Computed values

crystal, space group, system, functional, remark, substitution energy E_sub [eV]
ordered HgS0.5Te0.5, P-4m2, "Sb_Te, substitution level 1/8", MACE-MPA-0 (machine-learned potential), -, 0.78
Cs2ZrBr5I, I4mm, "K_Cs, substitution level 1/8", PBEsol, -, 0.46
WMoS3Se, P-6m2, "Ti_W (site 2 of 2), substitution level 1/6", rVV10, -, -0.74
YNiAu, P21/c, "In substituting for Au, 1 in 8", PBEsol, -, 0.39
Cs2PtF4Cl2, I4/mmm, "K_Cs, substitution level 1/8", r2SCAN, -, 0.35
alpha-TeO2, P41212, "Cr substituting for Te, 1 in 8", r2SCAN, doubtful: the cell isn't fully relaxed, -1.75
C15 TaV2, Fd-3m, "In substituting for V, 1 in 16", HSE06, doubtful: it includes the strain energy of another functional's geometry, 0.37
Ba3Hf2ZrO9, P-3m1, "Nb_Hf, substitution level 1/6", r2SCAN, -, 3.21
Ti2NbB4, Immm, "Zr_Nb, substitution level 1/5", SevenNet-0 (machine-learned potential), -, -0.16
Mg2CdHgSe4, P3m1, "Al_Cd, substitution level 1/4", PBEsol, doubtful, 0.19
tetragonal spinel GeCu2O4, -, "Cl_O, substitution level 1/16", r2SCAN, -, 2.40
TaIrZn2, F-43m, "Al_Zn (next to 4 Ir and 4 Zn), substitution level 1/16", r2SCAN+rVV10, -, -0.53